r2SCAN molecular dynamics gives one impact of a neutral 25 eV He atom on clean (100)-oriented tungsten surface (incident along the normal, on a line that passes 1.27 Å from W at the top and 1.01 Å from W 1.5 Å below the top, slab at 0 K, depths below the host's highest atom, negative above it) (remark: one trajectory, not a mean) a rise in potential energy 12.4 fs into the simulation of 14.91 eV, a rise in potential energy 13.7 fs into the simulation of 23.83 eV, a rise in potential energy 19 fs into the simulation of 10.82 eV, a rise in potential energy 23.5 fs into the simulation of 1.46 eV, a rise in potential energy 27.6 fs into the simulation of 0.74 eV and a rise in potential energy 31.7 fs into the simulation of 0.81 eV. r2SCAN molecular dynamics gives one impact of a neutral 6.8 eV Xe atom on clean (111)-oriented platinum surface (incident at 45° from the normal, on a line that passes 1.59 Å from Pt at the top and 1.69 Å from Pt at the top, slab at 0 K, depths below the host's highest atom, negative above it) (remark: one trajectory, not a mean) a rise in potential energy 113.7 fs into the simulation of 2.43 eV, a rise in potential energy 136.4 fs into the simulation of 2.01 eV, a rise in potential energy 193.3 fs into the simulation of 1.72 eV, a rise in potential energy 246.8 fs into the simulation of 1.75 eV, a rise in potential energy 299.8 fs into the simulation of 1.48 eV and a rise in potential energy 353.2 fs into the simulation of 0.82 eV. r2SCAN molecular dynamics predicts that the recoil ejection of SiCl from the surface of OH/H-terminated Si(100)-(2×1) (one of each per dimer, all OH on the same side of the row) after replacement of 3.4 OH per nm² by Cl (kick along the outward normal to the group SiCl as a whole, which has 3 Si-Si bonds to the surface and whose Si lies 1.95 Å below the highest atom, 1.18 nm² cell at 0 K, one trajectory after a recoil of 10.19 eV) has a rise in potential energy 109.17 fs into the simulation of 7.93 eV and a rise in potential energy 139.97 fs into the simulation of 8.07 eV. r2SCAN molecular dynamics gives one impact of a neutral 35 eV Ar atom on rearranged form of amorphous SiO2 with F (incident along the normal, aimed at a point 0.1 Å from the middle of the widest gap between the top atoms, on a line that passes 1.84 Å from F 0.5 Å below the top and 1.56 Å from O 1.2 Å below the top, slab at 0 K, depths below the host's highest atom, negative above it) (remark: the total energy wasn't well conserved; one trajectory, not a mean; a learned potential made the glass) a rise in potential energy 33 fs into the simulation of 3.96 eV, a rise in potential energy 38.9 fs into the simulation of 7.89 eV, a rise in potential energy 48.6 fs into the simulation of 17.02 eV, a rise in potential energy 76.9 fs into the simulation of 20.07 eV, a rise in potential energy 207.7 fs into the simulation of 17.91 eV and a rise in potential energy 318.2 fs into the simulation of 14.34 eV. r2SCAN molecular dynamics gives the recoil ejection of O from the surface of bare amorphous HfO2 (kick along the outward normal to the O atom, which has 2 O-Hf bonds to the surface and is outermost, 1.19 nm² cell at 0 K, one trajectory after a recoil of 10.46 eV) (remark: a learned potential made the glass) a rise in potential energy 63.8 fs into the simulation of 9.31 eV. r2SCAN molecular dynamics gives the recoil ejection of Cl from the surface of (2×1)-reconstructed Si0.5Ge0.5(100) surface with one H bonded to each dimer atom and 0.8 HCl per nm² added afterward (kick along the outward normal to the Cl atom, which has 1 Cl-Si bond to the surface and is outermost, 1.22 nm² cell at 0 K, one trajectory after a recoil of 4.99 eV) a rise in potential energy 10.19 fs into the simulation of 0.86 eV, a rise in potential energy 22.48 fs into the simulation of 1.99 eV, a rise in potential energy 35.68 fs into the simulation of 2.87 eV, a rise in potential energy 53.28 fs into the simulation of 3.64 eV and a rise in potential energy 77.48 fs into the simulation of 3.94 eV. r2SCAN molecular dynamics predicts that one impact of a neutral 36 eV Ar atom on graphite(0001) (incident along the normal, on a line that passes 0.70 Å from C at the top and 0.72 Å from C at the top, slab at 0 K, depths below the host's highest atom, negative above it) (remark: one trajectory, not a mean) has a rise in potential energy 1 fs into the simulation of -0.02 eV, a rise in potential energy 5.9 fs into the simulation of 0.31 eV, a rise in potential energy 10.9 fs into the simulation of 3.00 eV, a rise in potential energy 16.4 fs into the simulation of 12.40 eV, a rise in potential energy 19 fs into the simulation of 16.78 eV and a rise in potential energy 25.4 fs into the simulation of 19.23 eV.